Compound  Space group  System  Functional  Remark  Result
Sc2GaY2N5  I4/mmm  +1% uniaxial strain along [100], other dimensions held  GGA-PBEsol  doubtful: the gap is so narrow that the bands may be crossed or inverted  calculated lowest direct bandgap 0.145 eV
Zn4Sn2SiGeN8  P1, triclinic  -3% (001) biaxial strain  GGA-PBE  -  me* 0.16 m₀
Ni4SiGe  P-6m2  -  GGA-PBEsol  -  electronic density of states near the Fermi level (within about 0.2 eV) 0.577 states/eV per atom
MgZn7O8  P3m1  -  SevenNet-0 (machine-learned potential)  -  heat of formation -1.6 eV atom⁻¹
GeSiS4  I-4  +1.5% uniaxial strain along [001]  GW (G₀W₀@PBE)  -  calculated lowest direct bandgap 3.977 eV
Ga5BP6  Cm, monoclinic  -  PET-MAD-S 1.6 (machine-learned potential)  -  arithmetic mean of the Voigt and Reuss shear moduli 60.91 GPa; Hill Young's modulus EH 148.6 GPa; ν_VRH 0.220; empirical-model Hv 9.197 GPa; aggregate compressional wave velocity VP 6.458 km s⁻¹; transverse elastic wave velocity in the polycrystal 3.869 km s⁻¹
Sc2P2SeS3Te2  -  two-dimensional crystal  GGA-PBEsol  doubtful  electron affinity 5.1 eV
La4BiSb  Cmmm  -  r2SCAN+SOC  doubtful: it includes the strain energy of another functional's geometry  E − E(I4mm ordering) -4.762 meV atom⁻¹